Calculated properties

| formula | system | theory | remark | nuclear quadrupole coupling constant C_Q of ²H [MHz] | EFG asymmetry parameter η |
|---|---|---|---|---|---|
| low-density amorphous structure of InGaZnO4 at 5.53 grams per cubic centimetre | H atom (of a hydroxyl; nearest O at 1.002 and 1.59 Å; its O has Zn at 1.91 Å (which has 4 O), Zn at 1.97 Å (3 O)) at interstitial H (charge -1; as a hydroxyl; nearest metals Zn at 2.4 Å, Zn at 2.5 Å, Zn at 2.7 Å, In at 3.2 Å and Ga at 3.3 Å) | DFT-r2SCAN | such values missed their lab check, which had only other elements; a learned potential made the glass; it may ionize in a larger cell; metals trap two of the electrons, and in HSE06 such forms are almost never as stable as charge +1; includes a lasting rearrangement of the glass | 0.188 | 0.06 |